Calculated properties

crystal, symmetry, case, method, remark, surface formation energy [J m-2]
La₂Si, P-62m, (11-20) surface plane, DFT-r2SCAN, -, 0.8
Ca₇BeMn₈Te₈O₄₈, P1, (001) surface plane, r2SCAN+U, may be polar, 1.1
Th2Ni11Zn6, R-3m, "(10-11) surface, no spin", DFT-r2SCAN, -, 1.6
MoS3, P21/m, (100) surface, r2SCAN+rVV10, -, 0.2
CeZr₂N₄, Pnma, (001) surface plane, DFT-r2SCAN, -, 1.2
platinic oxide, Pa-3, (100) surface plane, DFT-r2SCAN, -, 1.9
Te₁₅SeO₄₈, R-3, (01-15) surface plane, DFT-r2SCAN, -, 1.3
Sc₂MoAl₃, R-3m, (02-21) surface plane, DFT-r2SCAN, -, 1.8
ScAlSF₄, P4/mmm, (101) surface plane, DFT-r2SCAN, -, 0.7
Ti4Ta2Ga3C4, P-6m2, (0001) surface, DFT-r2SCAN, -, 1.2
KCaSF, Pnma, (101) surface plane, DFT-r2SCAN, -, 0.4
Ba8Pt3Bi3, R3, (11-20) surface, r2SCAN+rVV10, -, 0.6
Li3Ta8Ir8Al3Sn5, Cm, (201) surface, DFT-r2SCAN, may be polar, 2.3
Sc2Zr3HgB8Bi, P3m1, (0001) surface, DFT-r2SCAN, -, 0.3
Al2SnTe4, I422, (100) surface, r2SCAN+rVV10, -, 0.2
CsMoReO7, Cc, (130) surface, r2SCAN+U+rVV10, perhaps lowered by a distortion, 0.3
AlMo3Si2ON8H3, Cm, (010) surface, r2SCAN+D4, -, 3.2
Al₇Sb₂Te₈, C2, (021) surface plane, r2SCAN+rVV10, may be polar, 0.5
Ba₂Sb, I4/mmm, (101) surface plane, DFT-PBEsol, -, 0.5
CoAl₆, Cmcm, "(201) surface plane, nonmagnetic calculation", DFT-r2SCAN, -, 1.1
Pt₃Zn, R-3m, (0001) surface plane, DFT-r2SCAN, -, 1.3
Pd₃Au₃Zn₂Al₄, P-3m1, (11-20) surface plane, DFT-r2SCAN, -, 1.1
Tl₂WO₆, Pbcn, (010) surface plane, DFT-r2SCAN, -, 0.6
TaNiB2, Pnma, "(001) surface, no spin", DFT-r2SCAN, -, 3.0
ScZr₂SnN₂, P6₃/mmc, (10-12) surface plane, DFT-r2SCAN, -, 1.5
RhZn₂Ga, Cmme, (001) surface plane, r2SCAN+rVV10, -, 1.6
FeReO₅, C2/c, (110) surface plane, r2SCAN+U+rVV10, -, 0.3
YPdIn2, Cmcm, (010) surface, DFT-r2SCAN, -, 1.0
Mn₆SiB₂, Immm, (011) surface plane, DFT-r2SCAN, -, 2.2
ErRh₃Ge₂, Imma, (110) surface plane, DFT-r2SCAN, perhaps lowered by a distortion, 1.8
RbLaSe₂, R-3m, (10-17) surface plane, r2SCAN+rVV10, -, 0.5
Ca₃Sc₄O₉, C2/m, (11-1) surface plane, DFT-r2SCAN, -, 1.4